Computed values

Q: What does PBE give for the (001) surface of FeB-type TiSi [Pnma] (5.0 Å film)?
A: The E_surf is 2.37 J/m2.

Task: estimate the PET-OMAD-S (machine-learned potential) result for a GaAl3N3P(11-20) slab [P3m1] (8.3-Å-thick slab).
Answer: E_surf 1.06 J/m2